Computed values

ωB97M-V/SMD//B3LYP-D4 predicts that the aqueous cleavage of the B-O bond of B(OH)2-OSi(OH)3 (a cluster model of borosilicate glass) by HF with HCl (3 further explicit waters, etchant at 1 mol/L, its parts already together, associative path) (remark: this method missed its lab check) has an electronic energy of the reactant complex relative to the separated reactants of -53.7 kJ/mol, an electronic energy of the first transition state relative to the separated reactants (B-F forms and H transfer) of -28.1 kJ/mol, an electronic energy of the first intermediate relative to the separated reactants (adduct) of -51.1 kJ/mol, an electronic energy of the second transition state relative to the separated reactants (H transfer) of -49.4 kJ/mol, an electronic energy of the second intermediate relative to the separated reactants (adduct) of -58.2 kJ/mol and an electronic energy of the third transition state relative to the separated reactants (B-O breaks) of -51.8 kJ/mol.
ωB97M-V/SMD//B3LYP-D4 predicts that the aqueous cleavage of the Si-As bond of SiH2(OH)-AsH2 (a cluster model of arsenic-doped silicon) by HF2⁻ (3 further explicit waters, etchant at 1 mol/L, associative path) (remark: this method missed its lab check) has an electronic energy of the reactant complex relative to the separated reactants of -35.7 kJ/mol, an electronic energy of the first transition state relative to the separated reactants (Si-F forms) of -12.2 kJ/mol, an electronic energy of the intermediate relative to the separated reactants (adduct) of -27.0 kJ/mol, an electronic energy of the second transition state relative to the separated reactants (Si-As breaks and H transfer) of -12.1 kJ/mol and an electronic energy of the product complex relative to the separated reactants of -132.3 kJ/mol.
ωB97M-V/SMD//B3LYP-D4 predicts that the aqueous cleavage of the Si-Cl bond of Si(OSiH3)(OH)2-Cl (a cluster model of SiO2 with leftover Cl) by acid hydrolysis with H3O⁺ (3 further explicit waters, etchant at 1 mol/L, associative path) (remark: this method missed its lab check; probably too high, as the hydronium must stay beside the bond) has an electronic energy of the reactant complex relative to the separated reactants of -34.3 kJ/mol, an electronic energy of the first transition state relative to the separated reactants (Si-O forms) of -13.5 kJ/mol, an electronic energy of the intermediate relative to the separated reactants (adduct) of -25.2 kJ/mol, an electronic energy of the second transition state relative to the separated reactants (Si-Cl breaks and H transfer) of -10.0 kJ/mol and an electronic energy of the product complex relative to the separated reactants of -42.2 kJ/mol.
ωB97M-V/SMD//B3LYP-D4 gives the aqueous-phase reaction of OH⁻ with the hydrogen-terminated Si9 cluster of Si(100) that cleaves the SiH-Si bond under the surface dimer (3 further explicit waters, etchant at 1 mol/L, associative path) (remark: this method missed its lab check) an electronic energy of the reactant complex relative to the separated reactants of -24.1 kJ/mol, an electronic energy of the first transition state relative to the separated reactants (Si-O forms) of -21.2 kJ/mol, an electronic energy of the first intermediate relative to the separated reactants (adduct) of -40.0 kJ/mol, an electronic energy of the second transition state relative to the separated reactants (Si-Si breaks) of -24.4 kJ/mol, an electronic energy of the second intermediate relative to the separated reactants (with the bond broken and a new group on the center) of -37.9 kJ/mol and an electronic energy of the third transition state relative to the separated reactants (H transfer) of -19.2 kJ/mol.
ωB97M-V/SMD//B3LYP-D4 gives Ta–O bond cleavage in TaO(OH)2-OTaO(OH)2 (a cluster model of Ta2O5) by aqueous NH2OH attacking through its O atom (3 further explicit waters, etchant at 1 mol/L, a path on which the metal first binds the new group) (remark: this method missed its lab check; includes the metal's uptake of water; the metal may hold too few waters; forms with a further bridge, which can be much lower, were left out) an electronic energy of the reactant complex relative to the separated reactants of -122.6 kJ/mol, an electronic energy of the first transition state relative to the separated reactants (Ta-O forms and H transfer) of -119.8 kJ/mol, an electronic energy of the first intermediate relative to the separated reactants (with the bond whole and a new group other than water on the metal) of -162.1 kJ/mol, an electronic energy of the second transition state relative to the separated reactants (H transfer) of -126.6 kJ/mol, an electronic energy of the second intermediate relative to the separated reactants (with the bond whole and a new group other than water on the metal) of -146.7 kJ/mol and an electronic energy of the third transition state relative to the separated reactants (Ta-O breaks) of -104.4 kJ/mol.
ωB97M-V/SMD//B3LYP-D4 predicts that the acid hydrolysis of the Si–C bond in Si(CH2SiH3)(OH)2-CH2SiH3 (a cluster model of SiC or SiCO) by H3O⁺ in aqueous solution (3 further explicit waters, etchant at 1 mol/L, direct path with no adduct) (remark: this method missed its lab check; probably too high, as the hydronium must stay beside the bond) has an electronic energy of the reactant complex relative to the separated reactants of -39.7 kJ/mol, an electronic energy of the first transition state relative to the separated reactants (H transfer) of 93.4 kJ/mol, an electronic energy of the intermediate relative to the separated reactants (with the bond whole) of 66.2 kJ/mol and an electronic energy of the product complex relative to the separated reactants of -113.9 kJ/mol.
ωB97M-V/SMD//B3LYP-D4 gives the aqueous cleavage of the Ga-O bond of [Ga(OH)3-OSi(OH)3]⁻ (a cluster model of a silicate of Ga) by HCl (3 further explicit waters, etchant at 1 mol/L, its parts already together, a path on which the metal first binds the new group) (remark: this method missed its lab check; includes the metal's uptake of water; the metal may hold too few waters; forms with a further bridge, which can be much lower, were left out) an electronic energy of the reactant complex relative to the separated reactants of -100.0 kJ/mol, an electronic energy of the intermediate relative to the separated reactants (with the bond whole and a new group other than water on the metal) of -116.4 kJ/mol, an electronic energy of the second transition state relative to the separated reactants (Ga-O breaks and H transfer) of -59.4 kJ/mol and an electronic energy of the product complex relative to the separated reactants of -101.0 kJ/mol.
ωB97M-V/SMD//B3LYP-D4 predicts that the aqueous oxidation of the Si-H bond of Si(SiH3)(CH3)(OH)-H (a cluster model of silicon with carbon) by peracetic acid (3 further explicit waters, etchant at 1 mol/L, multistep oxidation) (remark: this method missed its lab check) has an electronic energy of the reactant complex relative to the separated reactants of -35.9 kJ/mol, an electronic energy of the first transition state relative to the separated reactants (Si-O forms) of 32.1 kJ/mol, an electronic energy of the intermediate relative to the separated reactants (adduct) of 24.9 kJ/mol, an electronic energy of the second transition state relative to the separated reactants (H-O forms, Si-H breaks and O-O breaks) of 60.6 kJ/mol and an electronic energy of the product complex relative to the separated reactants of -497.8 kJ/mol.
ωB97M-V/SMD//B3LYP-D4 predicts that the aqueous cleavage of the Ga-N bond of [Ga(OH)3-NH2]⁻ (a cluster model of GaN in an alkali) by F⁻ (3 further explicit waters, etchant at 1 mol/L, a path on which the metal first binds the new group) (remark: this method missed its lab check; continuum solvation is poor at so high a charge; includes the metal's uptake of water; the metal may hold too few waters) has an electronic energy of the reactant complex relative to the separated reactants of -75.6 kJ/mol, an electronic energy of the first transition state relative to the separated reactants (Ga-F forms) of -30.9 kJ/mol, an electronic energy of the intermediate relative to the separated reactants (with the bond whole and a new group other than water on the metal) of -53.3 kJ/mol, an electronic energy of the second transition state relative to the separated reactants (Ga-N breaks) of -35.6 kJ/mol and an electronic energy of the product complex relative to the separated reactants of -67.6 kJ/mol.
ωB97M-V/SMD//B3LYP-D4 predicts that the aqueous cleavage of the Si-O bond of Si(OH)3-OZr(OH)3 (a cluster model of a silicate of Zr) by water (3 further explicit waters, in pure water, associative path) (remark: this method missed its lab check; includes the metal's uptake of water; the metal may hold too few waters; forms with a further bridge, which can be much lower, were left out) has an electronic energy of the reactant complex relative to the separated reactants of -109.6 kJ/mol, an electronic energy of the first transition state relative to the separated reactants (Si-O forms and H transfer) of -37.2 kJ/mol, an electronic energy of the intermediate relative to the separated reactants (adduct) of -71.3 kJ/mol, an electronic energy of the second transition state relative to the separated reactants (Si-O breaks) of -58.5 kJ/mol and an electronic energy of the product complex relative to the separated reactants of -80.8 kJ/mol.
ωB97M-V/SMD//B3LYP-D4 gives neutral aqueous hydrolysis of GeH3–SnH3 (a cluster mimicking GeSn) at the Ge–Sn bond (3 further explicit waters, in pure water, direct path with no adduct) (remark: this method missed its lab check) an electronic energy of the reactant complex relative to the separated reactants of -20.0 kJ/mol, an electronic energy of the intermediate relative to the separated reactants (with the bond broken and a new group on the center) of 91.0 kJ/mol, an electronic energy of the second transition state relative to the separated reactants (H transfer) of 119.4 kJ/mol and an electronic energy of the product complex relative to the separated reactants of 12.8 kJ/mol.
ωB97M-V/SMD//B3LYP-D4 gives Si–N bond cleavage in Si(NH2)2F-NHSiH3 (a silicon nitride cluster model) by OH⁻ with N(CH3)4⁺ in aqueous solution (3 further explicit waters, etchant at 1 mol/L, its parts already together, associative path) (remark: this method missed its lab check) an electronic energy of the reactant complex relative to the separated reactants of -44.7 kJ/mol, an electronic energy of the first transition state relative to the separated reactants (Si-O forms and H transfer) of -24.0 kJ/mol, an electronic energy of the first intermediate relative to the separated reactants (adduct) of -95.9 kJ/mol, an electronic energy of the second transition state relative to the separated reactants (H transfer) of -34.5 kJ/mol, an electronic energy of the second intermediate relative to the separated reactants (adduct) of -59.7 kJ/mol and an electronic energy of the third transition state relative to the separated reactants (Si-N breaks) of -50.7 kJ/mol.
ωB97M-V/SMD//B3LYP-D4 predicts that the aqueous cleavage of the Si-H bond of SiH3-H by HF2⁻ (3 further explicit waters, etchant at 1 mol/L, associative path) (remark: this method missed its lab check) has an electronic energy of the reactant complex relative to the separated reactants of -10.1 kJ/mol, an electronic energy of the first transition state relative to the separated reactants (Si-F forms and 2 H transfers) of 27.3 kJ/mol, an electronic energy of the intermediate relative to the separated reactants (adduct) of 12.8 kJ/mol, an electronic energy of the second transition state relative to the separated reactants (Si-H breaks and H transfer) of 28.1 kJ/mol and an electronic energy of the product complex relative to the separated reactants of -94.6 kJ/mol.
ωB97M-V/SMD//B3LYP-D4 predicts that the wet-etch step in which aqueous HF2⁻ breaks the Si-Sn bond of the SiGeSn cluster model SiH3-SnH3 (3 further explicit waters, etchant at 1 mol/L, associative path) (remark: this method missed its lab check) has an electronic energy of the reactant complex relative to the separated reactants of -17.0 kJ/mol, an electronic energy of the first transition state relative to the separated reactants (Si-F forms) of 8.8 kJ/mol, an electronic energy of the first intermediate relative to the separated reactants (adduct) of -10.0 kJ/mol, an electronic energy of the second intermediate relative to the separated reactants (with the bond broken and a new group on the center) of -18.5 kJ/mol, an electronic energy of the third transition state relative to the separated reactants (Si-F forms and H transfer) of -13.1 kJ/mol and an electronic energy of the third intermediate relative to the separated reactants (with the bond broken and a new group on the center) of -27.2 kJ/mol.
ωB97M-V/SMD//B3LYP-D4 gives the aqueous cleavage of the Si-O bond of Si(OH)2F-OSiH3 (a cluster model of SiO2) by acetic acid (3 further explicit waters, etchant at 1 mol/L, associative path) (remark: this method missed its lab check) an electronic energy of the reactant complex relative to the separated reactants of -48.6 kJ/mol, an electronic energy of the first transition state relative to the separated reactants (Si-O forms and 2 H transfers) of -11.7 kJ/mol, an electronic energy of the first intermediate relative to the separated reactants (adduct) of -26.0 kJ/mol, an electronic energy of the second transition state relative to the separated reactants (H transfer) of 6.2 kJ/mol, an electronic energy of the second intermediate relative to the separated reactants (adduct) of 3.5 kJ/mol and an electronic energy of the third transition state relative to the separated reactants (Si-O breaks) of 8.5 kJ/mol.
ωB97M-V/SMD//B3LYP-D4 gives the aqueous cleavage of the Si-Cl bond of Si(SiH3)3-Cl (a cluster model of silicon after a halogen's etch) by acid hydrolysis with H3O⁺ (3 further explicit waters, etchant at 1 mol/L, associative path) (remark: this method missed its lab check; probably too high, as the hydronium must stay beside the bond) an electronic energy of the reactant complex relative to the separated reactants of -22.7 kJ/mol, an electronic energy of the first transition state relative to the separated reactants (Si-O forms) of -11.9 kJ/mol, an electronic energy of the intermediate relative to the separated reactants (adduct) of -13.4 kJ/mol, an electronic energy of the second transition state relative to the separated reactants (Si-Cl breaks and H transfer) of 10.3 kJ/mol and an electronic energy of the product complex relative to the separated reactants of -3.9 kJ/mol.
ωB97M-V/SMD//B3LYP-D4 predicts that the aqueous cleavage of the Si-Si bond of SiH2(OH)-Si(OH)3 (a cluster model of silicon) by HF (3 further explicit waters, etchant at 1 mol/L, associative path) (remark: this method missed its lab check) has an electronic energy of the reactant complex relative to the separated reactants of -46.3 kJ/mol, an electronic energy of the first transition state relative to the separated reactants (Si-F forms and 2 H transfers) of 12.5 kJ/mol, an electronic energy of the first intermediate relative to the separated reactants (adduct) of -17.4 kJ/mol, an electronic energy of the second transition state relative to the separated reactants (Si-Si breaks) of 18.4 kJ/mol, an electronic energy of the second intermediate relative to the separated reactants (with the bond broken and a new group on the center) of 7.0 kJ/mol and an electronic energy of the third transition state relative to the separated reactants (3 H transfers) of 14.9 kJ/mol.
ωB97M-V/SMD//B3LYP-D4 predicts that Si-O scission by HOAc (aqueous, SiO2 modeled as the cluster Si(OH)2F-OSi(OH)3) (3 further explicit waters, etchant at 1 mol/L, associative path) (remark: this method missed its lab check) has an electronic energy of the reactant complex relative to the separated reactants of -68.0 kJ/mol, an electronic energy of the first transition state relative to the separated reactants (Si-O forms) of -43.4 kJ/mol, an electronic energy of the first intermediate relative to the separated reactants (adduct) of -48.6 kJ/mol, an electronic energy of the second transition state relative to the separated reactants (H transfer) of -5.7 kJ/mol, an electronic energy of the second intermediate relative to the separated reactants (adduct) of -11.1 kJ/mol and an electronic energy of the third transition state relative to the separated reactants (Si-O breaks) of -5.6 kJ/mol.
ωB97M-V/SMD//B3LYP-D4 gives neutral aqueous hydrolysis of Al(OH)2(H2O)–OAl(OH)2(H2O) (a cluster mimicking Al2O3) at the Al–O bond (3 further explicit waters, in pure water, hydrolysis) (remark: this method missed its lab check; includes the metal's uptake of water; the metal may hold too few waters; forms with a further bridge, which can be much lower, were left out) an electronic energy of the reactant complex relative to the separated reactants of -86.2 kJ/mol, an electronic energy of the transition state relative to the separated reactants (Al-O breaks) of -40.0 kJ/mol and an electronic energy of the product complex relative to the separated reactants of -59.4 kJ/mol.
ωB97M-V/SMD//B3LYP-D4 gives the scission of the B–O bond in the borosilicate glass model cluster B(OH)2-OSi(OH)3 by aqueous H2F3⁻ (3 further explicit waters, etchant at 1 mol/L, associative path) (remark: this method missed its lab check) an electronic energy of the reactant complex relative to the separated reactants of -61.6 kJ/mol, an electronic energy of the first transition state relative to the separated reactants (B-F forms and H transfer) of -38.2 kJ/mol, an electronic energy of the first intermediate relative to the separated reactants (adduct) of -74.6 kJ/mol, an electronic energy of the second transition state relative to the separated reactants (H transfer) of -55.7 kJ/mol, an electronic energy of the second intermediate relative to the separated reactants (adduct) of -59.4 kJ/mol and an electronic energy of the third transition state relative to the separated reactants (B-O breaks) of -55.2 kJ/mol.
ωB97M-V/SMD//B3LYP-D4 gives the aqueous cleavage of the Si-N bond of Si(OH)2-NH in the ring Si(OH)2NH(SiH2NH)2 (a cluster model of silicon nitride) by F⁻ (3 further explicit waters, etchant at 1 mol/L, associative path) (remark: this method missed its lab check) an electronic energy of the reactant complex relative to the separated reactants of -56.4 kJ/mol, an electronic energy of the first transition state relative to the separated reactants (Si-F forms) of -36.2 kJ/mol, an electronic energy of the first intermediate relative to the separated reactants (adduct) of -44.3 kJ/mol, an electronic energy of the second transition state relative to the separated reactants (H transfer) of -5.2 kJ/mol, an electronic energy of the second intermediate relative to the separated reactants (adduct) of -21.4 kJ/mol and an electronic energy of the third transition state relative to the separated reactants (Si-N breaks and H transfer) of -15.8 kJ/mol.
ωB97M-V/SMD//B3LYP-D4 gives the aqueous cleavage of the Si-Si bond of Si(SiH3)(OH)2-SiH3 (a cluster model of silicon) by water (helped by HF) (3 further explicit waters, etchant at 1 mol/L, direct path with no adduct) (remark: this method missed its lab check) an electronic energy of the reactant complex relative to the separated reactants of -41.1 kJ/mol, an electronic energy of the first transition state relative to the separated reactants (Si-O forms, Si-Si breaks and H transfer) of 37.2 kJ/mol, an electronic energy of the intermediate relative to the separated reactants (with the bond broken and a new group on the center) of 35.1 kJ/mol, an electronic energy of the second transition state relative to the separated reactants (2 H transfers) of 46.2 kJ/mol and an electronic energy of the product complex relative to the separated reactants of -138.1 kJ/mol.
ωB97M-V/SMD//B3LYP-D4 gives the aqueous cleavage of the Si-C bond of Si(CH2SiH3)(OH)2-CH2SiH3 (a cluster model of SiC or SiCO) by water (helped by H2PO4⁻) (3 further explicit waters, etchant at 1 mol/L, dissociative path) (remark: this method missed its lab check) an electronic energy of the reactant complex relative to the separated reactants of -48.4 kJ/mol, an electronic energy of the first transition state relative to the separated reactants (Si-C breaks and 2 H transfers) of 102.3 kJ/mol, an electronic energy of the intermediate relative to the separated reactants (with the bond broken and nothing in its place) of 62.6 kJ/mol and an electronic energy of the product complex relative to the separated reactants of -124.7 kJ/mol.
ωB97M-V/SMD//B3LYP-D4 gives the aqueous cleavage of the Si-O bond of Si(OSiH3)2Cl-OSiH3 (a cluster model of SiO2) by HF with H3O⁺ (3 further explicit waters, etchant at 1 mol/L, its parts already together, associative path) (remark: this method missed its lab check) an electronic energy of the reactant complex relative to the separated reactants of -30.1 kJ/mol, an electronic energy of the first transition state relative to the separated reactants (Si-F forms and H transfer) of -14.8 kJ/mol, an electronic energy of the first intermediate relative to the separated reactants (adduct) of -28.6 kJ/mol, an electronic energy of the second transition state relative to the separated reactants (H transfer) of -27.5 kJ/mol, an electronic energy of the second intermediate relative to the separated reactants (adduct) of -32.0 kJ/mol and an electronic energy of the third transition state relative to the separated reactants (Si-O breaks) of -29.2 kJ/mol.
ωB97M-V/SMD//B3LYP-D4 predicts that the aqueous Si(OH)3-OSiH3 + F⁻ reaction (Si–O cleavage, SiO2 cluster model) (no further explicit waters, etchant at 1 mol/L, associative path) (remark: this method missed its lab check; with so few waters the separated reactants lie too high, so the etchant seems too reactive) has an electronic energy of the reactant complex relative to the separated reactants of -60.3 kJ/mol, an electronic energy of the first transition state relative to the separated reactants (Si-F forms) of -60.6 kJ/mol, an electronic energy of the intermediate relative to the separated reactants (adduct) of -94.1 kJ/mol, an electronic energy of the second transition state relative to the separated reactants (Si-O breaks) of -42.9 kJ/mol and an electronic energy of the product complex relative to the separated reactants of -58.9 kJ/mol.
ωB97M-V/SMD//B3LYP-D4 gives the aqueous cleavage of the In-O bond of In(OH)2(H2O)-OZn(OH)(H2O)2 (a cluster model of an oxide of In, Ga, Zn or Sn, such as IGZO or ITO) by H2O2 (keeping its O-O bond) (3 further explicit waters, etchant at 1 mol/L, a path on which the metal first binds the new group) (remark: this method missed its lab check; includes the metal's uptake of water; the metal may hold too few waters; forms with a further bridge, which can be much lower, were left out) an electronic energy of the reactant complex relative to the separated reactants of -74.3 kJ/mol, an electronic energy of the first transition state relative to the separated reactants (In-O forms) of -68.3 kJ/mol, an electronic energy of the first intermediate relative to the separated reactants (with the bond whole and a new group other than water on the metal) of -74.1 kJ/mol, an electronic energy of the second transition state relative to the separated reactants (H transfer) of -66.3 kJ/mol, an electronic energy of the second intermediate relative to the separated reactants (with the bond whole and a new group other than water on the metal) of -78.6 kJ/mol and an electronic energy of the third transition state relative to the separated reactants (H transfer) of -34.5 kJ/mol.
ωB97M-V/SMD//B3LYP-D4 gives the cleavage of the Ge–Ge bond in Ge(GeH3)F2-GeH3 (Ge cluster model) by F⁻ in aqueous solution (3 further explicit waters, etchant at 1 mol/L, associative path) (remark: this method missed its lab check) an electronic energy of the reactant complex relative to the separated reactants of -37.9 kJ/mol, an electronic energy of the first intermediate relative to the separated reactants (adduct) of -60.9 kJ/mol, an electronic energy of the second transition state relative to the separated reactants (Ge-O forms) of -6.7 kJ/mol, an electronic energy of the second intermediate relative to the separated reactants (adduct) of -11.3 kJ/mol, an electronic energy of the third transition state relative to the separated reactants (Ge-Ge breaks) of 55.6 kJ/mol and an electronic energy of the third intermediate relative to the separated reactants (with the bond broken and a new group on the center) of 42.2 kJ/mol.
ωB97M-V/SMD//B3LYP-D4 predicts that the aqueous cleavage of the Si-O bond of Si(OSi(OH)3)(OH)2-OSi(OH)3 (a cluster model of SiO2) by water (3 further explicit waters, in pure water, associative path) (remark: this method missed its lab check) has an electronic energy of the reactant complex relative to the separated reactants of -63.7 kJ/mol, an electronic energy of the first transition state relative to the separated reactants (Si-O forms and 2 H transfers) of 8.6 kJ/mol, an electronic energy of the first intermediate relative to the separated reactants (adduct) of 4.9 kJ/mol, an electronic energy of the second transition state relative to the separated reactants (H transfer) of 20.5 kJ/mol, an electronic energy of the second intermediate relative to the separated reactants (adduct) of 9.7 kJ/mol and an electronic energy of the product complex relative to the separated reactants of -45.0 kJ/mol.
ωB97M-V/SMD//B3LYP-D4 gives the wet-etch step in which aqueous OH⁻ breaks the W-O bond of the WO3 cluster model WO2(OH)-OWO2OH (3 further explicit waters, etchant at 1 mol/L, hydrolysis) (remark: this method missed its lab check; includes the metal's uptake of water; the metal may hold too few waters; forms with a further bridge, which can be much lower, were left out) an electronic energy of the reactant complex relative to the separated reactants of -214.0 kJ/mol, an electronic energy of the transition state relative to the separated reactants (W-O breaks) of -156.0 kJ/mol and an electronic energy of the product complex relative to the separated reactants of -167.5 kJ/mol.
ωB97M-V/SMD//B3LYP-D4 gives the aqueous reaction between the HF2⁻ anion and Si(CH2SiH3)F2-CH2SiH3 (a cluster analogue of SiC or SiCO) that breaks the Si–C linkage (3 further explicit waters, etchant at 1 mol/L, associative path) (remark: this method missed its lab check) an electronic energy of the reactant complex relative to the separated reactants of -26.8 kJ/mol, an electronic energy of the first transition state relative to the separated reactants (Si-F forms) of -23.1 kJ/mol, an electronic energy of the intermediate relative to the separated reactants (adduct) of -41.1 kJ/mol, an electronic energy of the second transition state relative to the separated reactants (Si-C breaks and H transfer) of 80.3 kJ/mol and an electronic energy of the product complex relative to the separated reactants of -153.5 kJ/mol.
ωB97M-V/SMD//B3LYP-D4 gives the aqueous cleavage of the Ga-O bond of GaF2(H2O)-OGa(OH)2(H2O) (a cluster model of Ga2O3) by HF with H3O⁺ (3 further explicit waters, etchant at 1 mol/L, its parts already together, a path on which the metal first binds the new group) (remark: this method missed its lab check; includes the metal's uptake of water; the metal may hold too few waters; forms with a further bridge, which can be much lower, were left out) an electronic energy of the reactant complex relative to the separated reactants of -118.6 kJ/mol, an electronic energy of the first transition state relative to the separated reactants (Ga-F forms and H transfer) of -90.4 kJ/mol, an electronic energy of the intermediate relative to the separated reactants (with the bond whole and a new group other than water on the metal) of -160.8 kJ/mol, an electronic energy of the second transition state relative to the separated reactants (Ga-O breaks) of -113.5 kJ/mol and an electronic energy of the product complex relative to the separated reactants of -130.2 kJ/mol.
ωB97M-V/SMD//B3LYP-D4 predicts that the splitting of the silicon–hydrogen bond of Si(SiH3)(SnH3)(OH)–H (a cluster mimicking SiGeSn) by HF dissolved in water (3 further explicit waters, etchant at 1 mol/L, associative path) (remark: this method missed its lab check) has an electronic energy of the reactant complex relative to the separated reactants of -34.5 kJ/mol, an electronic energy of the first transition state relative to the separated reactants (Si-F forms and 2 H transfers) of 0.4 kJ/mol, an electronic energy of the intermediate relative to the separated reactants (adduct) of -18.3 kJ/mol, an electronic energy of the second transition state relative to the separated reactants (Si-H breaks and H transfer) of 20.1 kJ/mol and an electronic energy of the product complex relative to the separated reactants of -102.2 kJ/mol.